DFT results

BaCaPH (space group P63mc) / MACE-MPA-0 (machine-learned potential) / bulk modulus K 38 GPa
ScZrNi4Al2 (space group P-6m2) / HSE06 hybrid DFT / bulk modulus K 141 GPa
ordered Hg0.6Zn0.4S (space group R3m) / MACE-MPA-0+D3(BJ) (machine-learned potential) / bulk modulus K 61 GPa
CsAlTe2 (space group C2/c) / r2SCAN meta-GGA / bulk modulus K 11 GPa
RhGa2Al6 (space group P-62m) / PET-OMat-S (machine-learned potential) / bulk modulus K 84 GPa
ZrPt5Co2 (space group I4/mmm) / SevenNet-l3i5 (machine-learned potential) / bulk modulus K 233 GPa
InSbO4 (space group Cmmm) / CHGNet 0.3.0 (machine-learned potential) / bulk modulus K 137 GPa
Na2SnCl4 (space group Cmmm) / PET-OMat-S (machine-learned potential) / bulk modulus K 15 GPa
NpN (space group P63/mmc) / PET-OMat-S (machine-learned potential) / bulk modulus K 147 GPa
ordered Cs0.5K0.5GeSb (space group P3m1) / DFT (PBEsol) / bulk modulus K 28 GPa
ZrAgIn (space group P-62m) / DFT (PBEsol) / bulk modulus K 112 GPa
SrNi2SiGe (space group I4mm) / HSE06 hybrid DFT / bulk modulus K 64 GPa
CaZrO3 (space group P4/mbm) / MACE-MPA-0 (machine-learned potential) / bulk modulus K 153 GPa; vs experiment: CaZrO3 (Pnma): bulk modulus = 154 GPa
LiZn2AlSe4 (space group I-4) / SevenNet-l3i5 (machine-learned potential) / bulk modulus K 47 GPa
RhCoCdAl (space group F-43m) / DFT (PBEsol) / bulk modulus K 178 GPa
Sc4PtNi2Sn (space group R-3m) / MACE-MPA-0 (machine-learned potential) / bulk modulus K 92 GPa
Ag2CdSnSSe3 (space group Amm2) / PET-OMAD-S (machine-learned potential) / bulk modulus K 50 GPa
rock-salt CdSe / r2SCAN+D3(BJ) / bulk modulus K 75 GPa; vs experiment: bulk modulus = 74 GPa (6-coordinate, high-pressure phase)
Ba6SnO8 (space group Fm-3m) / HSE06 hybrid DFT / bulk modulus K 79 GPa
Ti2NbMo5 (space group P4/mmm) / PET-OMAD-S (machine-learned potential) / bulk modulus K 196 GPa
Ta2AuAl (space group I4/mmm) / DFT (PBEsol) / bulk modulus K 194 GPa
Y3In3ZrTe8 (space group R-3m) / PET-OMAD-S (machine-learned potential) / bulk modulus K 27 GPa
FePt2Pd (space group Pmmm) / DFT (PBEsol) / bulk modulus K 237 GPa
Ru3Ni (space group Imm2) / DFT (PBEsol) / bulk modulus K 314 GPa
As2SeTe2 (space group R-3m) / r2SCAN+rVV10 / bulk modulus K 36 GPa
MnCo2Pt9 (space group P4/mmm) / r2SCAN meta-GGA / bulk modulus K 239 GPa
NaAlTe2 (space group I-42d) / optPBE-vdW / bulk modulus K 23 GPa
MgSc3Ru6Ni2 (space group R3m) / PET-OMat-S (machine-learned potential) / bulk modulus K 171 GPa
WRuNi2 (space group I4/mmm) / PET-OMat-S (machine-learned potential) / bulk modulus K 253 GPa
Ta2MoRe (space group Fm-3m) / r2SCAN meta-GGA (remark: doubtful) / bulk modulus K 273 GPa
IrNiP (space group P4/nmm) / MACE-MPA-0 (machine-learned potential) / bulk modulus K 231 GPa
Ba4Mg3Li (space group P4/mmm) / r2SCAN meta-GGA / bulk modulus K 14 GPa